When a defect pair of an aluminum vacancy and aluminum-site carbon in sapphire (alumina) (charge +3, spin 5/2, about C1 symmetry, nucleus: O with 4 Al at 1.87 to 1.98 Å, 9.23 Å from the atom with the most spin) is calculated with r²SCAN on HSE06 geometries (remark: in a test radical the isotropic part was over 25% off the all-electron value), the isotropic ¹⁷O hyperfine coupling a is -6.46 MHz and the axial ¹⁷O hyperfine coupling b (A∥ = a + 2b) is -5.12 MHz.
When iridium diffusion via vacancies in VN (vanadium nitride) [P6̄m2, #187] (substitutional on the N site, paired with V_N) is calculated with optB86b-vdW on r²SCAN geometries (remark: the same calculation in r2SCAN missed its lab check; may not be converged with the cell's size; an upper bound), the activation energy of diffusion at a fixed vacancy concentration is 2.23 eV.
When oxygen-site silicon in ZnInGaO₄ (indium gallium zinc oxide) [R3m, #160] (ordered supercell, O site with 1 Zn + 3 In neighbours, charge state +4, Si relaxed off-site (interstitial–vacancy-like)) is calculated with DFT (r2SCAN), the distance from Si to O (the 3 nearest O among the neighbors of Si and of its starting site) is 1.63 Å, the distance from Si to O (the 4th nearest O among the neighbors of Si and of its starting site) is 1.69 Å, the distance from Si to In (the nearest In among the neighbors of Si and of its starting site) is 2.81 Å, the distance from Si to In (the 2nd to 3rd nearest In among the neighbors of Si and of its starting site) is 3.62 Å and the distance from Si to Zn (the nearest Zn among the neighbors of Si and of its starting site) is 5.21 Å.
When a single Ag impurity in hydrogenated a-SiC with 42% H (charge q = 0, average of all cells) is calculated with DFT (r2SCAN) (remark: the glass is a bond-switching model), the net spin moment (at the start of migration) is 1 μB, the distance from Ag to its nearest atom (at the start of migration) is 2.00 Å and the strain energy of the glass (at the start of migration) is 0.39 eV.
We ran ωB97M-V//r²SCAN+rVV10 on the ligand transfer F* + In(CH3)3 → CH3* + InF(CH3)2, which hands CH3 to a top Si atom (originally bonded to 3 O and 1 F) on amorphous SiO2 with 4.1 F per nm² (1.45 nm² cell) (remark: r2SCAN+rVV10 missed its lab check on barriers; one patch of a glass that a learned potential made; the surface is metastable, as it has a lower form) and found that its activation barrier (from the adsorbed state) is 1.37 eV, its transition-state energy (relative to the separated reactants) is 0.66 eV, its reverse barrier (from the adsorbed products) is 1.30 eV and its overall barrier (largest rise from any state to a later one, desorption included) is 1.37 eV.
When a gold interstitial defect in InAl₃P₄ [P4̄3m, #215] (ordered structure, atoms exchanged with the bulk elements) is calculated with rev-vdW-DF2 with HSE06 band edges (remark: a lower state may be missing; not checked against measurements), the formation energy with Fermi level in mid gap is 2.34 eV and the most stable charge with Fermi level in mid gap is 1 e.
When an O atom (bonded to 1 In and 2 Ga; 3.46 Å from the defect) at an O vacancy with one H 2.5 Å away (charge -1; as H on metal; the missing O was bonded to 3 In; the metals nearest to the vacant site are In at 1.6 Å, In at 1.9 Å, In at 2.2 Å, Ga at 3.2 Å and In at 3.5 Å) in a-InGaO (In:Ga = 1:1) is calculated with HSE06 on r²SCAN geometries (remark: such values missed their lab check; a learned potential made the glass; metals trap two of the electrons, and in HSE06 such forms are almost never as stable as charge +1), the quadrupole coupling C_Q of ¹⁷O is 6.69 MHz.
We ran PBE0-D3(BJ) on r²SCAN+rVV10 geometries on the reaction Ge-S + HCl → Ge-Cl + H-S of one molecule with one Ge-S bond in amorphous GeS2 (at one 2.22 Å bond picked as typical, with the attacked Ge bonded to 4 S, and the leaving S to 2 Ge at an angle of 106° to the bond) (remark: the same calculation in r2SCAN+rVV10 missed its lab check on reaction energies; a learned potential made the glass) and found that its reaction energy (from the free gas and the empty glass, negative if favourable) is 0.15 eV.
When the reaction MoO2I2* → MoOI2* + O* on Mo(321) precovered with 10.8 O per nm² (1.11 nm² cell) is calculated with harmonic transition-state theory on RPBE//rev-vdW-DF2 (remark: the barrier may be far too high, as the path may not begin at the reactant's lowest pose; the saddle has no imaginary mode on a rigid slab; the layer rearranges into a higher form than its reference, and a lower one may exist; may be too fast, as any rise to the separated fragments isn't counted), the log10 of the reaction probability per collision from the gas (300 °C, if the layer doesn't block it) is -2.8.
We ran rev-vdW-DF2 on the surface reaction NiCl₂* → NiCl* + Cl* on nickel-terminated δ-Ni₂Si(100) (axes b < a < c) precovered with 13.4 silicon atoms/nm² (surface cell area 1.05 nm²) (remark: this method missed its lab check on clean surfaces' barriers; the saddle is mainly another motion than the bond's breaking) and found that its energy of the transition state relative to the gas-phase reactant is -3.41 eV and its energy of the transition state less that on the clean surface, both relative to the gas is 0.25 eV.
When an O atom (neighbours Zn at 1.97 Å (which has 4 O), Zn at 1.99 Å (4 O), In at 2.07 Å (5 O), In at 2.20 Å (6 O)) in amorphous InGaZnO_x (In/Ga/Zn molar ratio 5/1/3) (defect-free, melt-quenched sample 6, broadened by 1 eV, energy scale aligned to the experimental peak of ZnO) is calculated with r²SCAN with half a core hole (remark: such values missed their lab check; a learned potential made the glass), the onset of the O K-edge absorption (where the cross-section reaches 0.25 Mb) is 531.94 eV, the centroid of the O K-edge absorption (over 528 to 548 eV) is 538.65 eV, the peak energy of the O K-edge absorption (1st of 3 peaks) is 535.4 eV, the peak energy of the O K-edge absorption (2nd of 3 peaks) is 537.5 eV and the peak energy of the O K-edge absorption (3rd of 3 peaks) is 539.5 eV.
When hafnium-site copper in zircon-type hafnium silicate (q = -1, S = 1, near-C2v point group) is calculated with r²SCAN on HSE06 geometries, the net spin on all the Cu atoms is 1.03 electrons, the net spin on all the Hf atoms is 0.00 electrons, the net spin on all the O atoms is 0.95 electrons and the net spin on all the Si atoms is 0.01 electrons.
We ran DD-RSH-CAM on zinc-site sodium in ordered inverse spinel zinc orthostannate [P4₁22, #91] (site 4a, first coordination shell 6 × O, average site–O distance 2.12 Å) (remark: the carriers may be the host's own; a charge may not be stable; the host's gap may be too wide; this method missed its lab check) and found that its transition level above valence band (+1/0) is 1.56 eV and its transition level below conduction band (+1/0) is 3.22 eV.
When oxygen vacancy (V_O) in amorphous indium gallium zinc oxide with In:Ga:Zn = 2:1:3 (site average) is calculated with DD-PBE0 (remark: a learned potential made the glass; not checked against measurements), the lowest single-hop barrier (charge +2, the vacancy moves) is 0.61 eV.
When ZrCp(NMe2)3 adsorbed on fluorinated rutile SnO2(110), with 4.7 terminal F and 4.7 bridging F per nm² (adsorbed as the whole molecule, 0.78 per square nanometre) is calculated with RPBE-D3//r²SCAN+rVV10 (remark: not checked against measurements; the gap nearly closes, so it's sensitive to the cell and method; a lower structure may have been missed; depends on the slab's thickness; at best metastable, as a reacted form is lower in r2SCAN+rVV10), the adsorption energy (negative if bound) is -2.10 eV.
We ran RPBE//r²SCAN+rVV10 on the etch step (*Ge)2(*GeBr)GeBr + H(g) → (*Ge)(*GeBr)GeHBr + *Ge• (H• breaking the Ge-Ge back bond) on (2×1)-reconstructed Ge(100) surface with each dimer atom capped by a single Br (1.28 nm² surface cell) (remark: not checked against measurements) and found that its adsorption energy before reaction (negative if bound) is 0.09 eV and its reaction energy (from the separated reactants to the product) is -0.69 eV.
We ran DFT (r2SCAN) on an O atom (bonded to 4 Zn; 3.39 Å from the defect) at an O vacancy holding one H (charge +1; as H on metal; the missing O was bonded to 4 Zn; nearest metals Zn at 1.9 Å, Zn at 1.9 Å, Zn at 2.1 Å, Zn at 2.6 Å and Zn at 3.2 Å) in a-InZnO (In:Zn = 1:5) (remark: not checked against measurements; a learned potential made the glass; without the cell's charged background, about 0.2 eV higher per unit of positive charge; with the core hole its sign may differ) and found that its initial-state O 1s binding-energy shift (relative to its element's mean in the defect-free film) is 0.37 eV and its initial-state O 1s binding-energy shift (relative to the same atom without the defect) is 0.10 eV.
We ran DFT (r2SCAN) on a defect pair of nitrogen-site phosphorus and nitrogen-site phosphorus in hexagonal gallium nitride (charge 0, Cs symmetry, local vibrational mode: the highest of 4, mainly a stretch of Ga-P, in a phonon gap) (remark: its lab check passed, but had no case like this) and found that its harmonic wavenumber is 496 cm-1.
We ran r²SCAN+rVV10//rev-vdW-DF2 on Rh(Me-amd)(CO)₂* → Rh(CH₃NC(CH₃)NCH₂)(CO)₂* + H* on Rh(111) with 10.2 Si nm⁻² preadsorbed (1.57 nm² cell, Me-amd: N,N'-dimethylacetamidinate) (remark: the same calculation in rev-vdW-DF2 missed its lab check on clean surfaces' barriers; the slab's lower magnetic state isn't used) and found that its energy of the transition state relative to the gas-phase reactant is -2.58 eV.
We ran hybrid DFT (HSE06) on silicon-site silver in beta-silicon carbide (3C polytype, charge -1, spin 1, about C3v symmetry, nucleus: Si with 4 C at 1.84 to 1.90 Å, 1.84 Å from the atom with the most spin, mean of 6 alike) (remark: the isotropic part lacks core polarization) and found that its principal ²⁹Si hyperfine value (smallest in size) is 7.44 MHz, its principal ²⁹Si hyperfine value (middle in size) is 8.18 MHz and its principal ²⁹Si hyperfine value (largest in size) is 8.52 MHz.
We ran r²SCAN molecular dynamics on the recoil ejection of SiH3 from the surface of Si(110), with one H on each top Si atom, then modified (added H: 3.2 per nm²) (kick along the outward normal to the group SiH3 as a whole, which has 1 Si-Si bond to the surface and whose Si lies 0.91 Å below the highest atom, 1.25 nm² cell at 0 K, one trajectory after a recoil of 4.1 eV) and found that its force pulling the SiH3 back (at 11.77 fs) is 1.90 eV/Å, its force pulling the SiH3 back (at 22.05 fs) is 1.92 eV/Å, its force pulling the SiH3 back (at 37.46 fs) is 1.64 eV/Å, its force pulling the SiH3 back (at 55.54 fs) is 1.38 eV/Å and its force pulling the SiH3 back (at 79.74 fs) is 0.58 eV/Å.
We ran B3LYP-D4/C-PCM on the second intermediate in the aqueous cleavage of the Mo-O bond of MoO2(OH)-OMoO2OH (a cluster model of MoO3) by HF2⁻ (2 further explicit waters, etchant at 1 mol/L, a path on which the metal first binds the new group; at this point: with the bond whole and a new group other than water on the metal) and found that its Mo-O distance (bond to the leaving group) is 1.887 Å.
We ran DFT (r2SCAN) on a free-standing 3.09 nm thick (101) film of Os2Al3 [I4/mmm] (51 atomic layers, both faces Al-terminated and cut 0.59 Å above the next Al layer) (remark: magnetic here, unlike the bulk, perhaps spuriously; functionals differ widely on its moments) and found that its largest atomic magnetic moment is 0.37 μB, its lowest atomic magnetic moment (negative if opposed to the largest) is 0.00 μB and its net sum of the atomic magnetic moments (per 51-atom cell) is 0.88 μB.
When the aqueous cleavage of the Si-Ge bond of Si(GeH3)(SiH3)(OH)-GeH3 (a cluster model of SiGe) by HF (3 further explicit waters, etchant at 1 mol/L, associative path) is calculated with PBE0-D3(BJ)/SMD//B3LYP-D4 (remark: this method missed its lab check), the Gibbs energy of the reactant complex relative to the separated reactants (25 °C) is 14.2 kJ/mol, the Gibbs energy of the first intermediate relative to the separated reactants (adduct, 25 °C) is 58.1 kJ/mol, the Gibbs energy of the second transition state relative to the separated reactants (Si-Ge breaks, 25 °C) is 77.7 kJ/mol, the Gibbs energy of the second intermediate relative to the separated reactants (with the bond broken and a new group on the center, 25 °C) is 60.3 kJ/mol, the Gibbs energy of the third transition state relative to the separated reactants (2 H transfers, 25 °C) is 60.4 kJ/mol and the Gibbs energy of the product complex relative to the separated reactants (25 °C) is -51.4 kJ/mol.
When CF₃C(O)O* → CF₂C(O)O* + F* on Ir(100) is calculated with harmonic transition-state theory on RPBE//rev-vdW-DF2, the log10 of the forward rate constant in s⁻¹ (200 °C) is -4.0, the log10 of the forward rate constant in s⁻¹ (300 °C) is -1.0, the log10 of the forward rate constant in s⁻¹ (400 °C) is 1.1 and the log10 of the backward rate constant in s⁻¹ (300 °C, per site at unit coverages) is 4.6.
When an intermediate of the gas-phase ligand exchange Ti(CH3)Cl3 + Zn(C2H5)2 → Ti(C2H5)Cl3 + Zn(C2H5)(CH3) (singlet, whose only reacting bonds are the old Ti-C and the new Ti-C, off the path) is calculated with ωB97X-D3(BJ), the Ti-C distance (bond that the reaction breaks) is 2.04 Å, the Ti-C Mayer bond order (bond that the reaction breaks) is 1.20, the Zn-C distance (bond that the reaction breaks) is 4.55 Å, the Zn-C Mayer bond order (bond that the reaction breaks) is 0.00, the Ti-C distance (bond that the reaction forms) is 2.04 Å and the Ti-C Mayer bond order (bond that the reaction forms) is 1.13.
When an O atom (bonded to 3 Ga; 3.14 Å from the defect) at an O vacancy (charge +2; the missing O was bonded to 3 Ga; nearest metals Ga at 2.2 Å, Ga at 2.6 Å, Ga at 2.6 Å, Ga at 3.1 Å and Ga at 3.2 Å) in a-InGaO (In:Ga = 1:2) is calculated with HSE06 on r²SCAN geometries (remark: such values missed their lab check; a learned potential made the glass; includes a lasting rearrangement of the glass), the quadrupole coupling C_Q of ¹⁷O is 5.55 MHz.
We ran hybrid DFT (HSE06) on aluminum-site beryllium in wurtzite aluminum nitride [P6₃mc, #186] (charge 0, spin 1/2, about C3v symmetry, nucleus: Al with 4 N at 1.89 to 1.90 Å, 2.83 Å from the atom with the most spin) (remark: the isotropic part lacks core polarization) and found that its isotropic ²⁷Al hyperfine coupling a is 6.11 MHz and its axial ²⁷Al hyperfine coupling b (A∥ = a + 2b) is 0.39 MHz.
When the reaction B-N-H* + AlCl3 → B-N-AlCl2* + HCl (next cycle's ligand exchange; following N-H* + BCl3 → N-BCl2* + HCl and then N-BCl2* + NH3 → N-BCl(NH2)* + HCl and then N-BCl(NH2)* + NH3 → N-B(NH2)2* + HCl; the grafted B is bonded to one NH of the surface) on β-Si₃N₄(0001) (NH₂: 6.0/nm², NH: 6.0/nm²) (1.50 nm² supercell) is calculated with r²SCAN+rVV10, the calculated gap of the thin slab with its surface states (before the step) is 3.73 eV, the calculated gap of the thin slab with its surface states (at the transition state) is 4.22 eV and the calculated gap of the thin slab with its surface states (after the step, with any gaseous product gone) is 4.25 eV.
When the reactant-side complex (gas-phase protolysis, Sn(NH₂)Cl₃ + NH₃ → Sn(NH₂)₂Cl₂ + HCl) (2S+1 = 1) is calculated with r²SCAN-D4//ωB97X-D3(BJ) (remark: not checked against measurements), the enthalpy at 298 K relative to the separated reactants is -59.7 kJ/mol.
We ran r²SCAN+rVV10 on Hf₀.₅Zr₀.₅O₂ (polar orthorhombic, Pca2_1) with Mg on 3.12% of cation sites and O-site vacancies of which 1.56% of O sites are compensating and 1.56% uncompensated (zero stress, single Zr₁₆Hf₁₅MgO₆₂ SQS cell, homogeneous polarization switching with polar and spacer layers interchanged) and found that its mean travel of the anions relative to the cations is 0.532 Å and its effective charge of an anion over its travel is -2.00 e.
We ran rev-vdW-DF2//r²SCAN+rVV10 on the reaction O-H* + ZnEt2 → O-ZnEt* + C2H6 (first ligand exchange) on hydroxylated monoclinic ZrO₂(1̄11) surface bearing 4.5 bridging OH per nm² (1.33 nm² supercell) (remark: not checked against measurements; includes a rearrangement of the surface) and found that its adsorption energy before reaction (negative if bound) is -1.10 eV.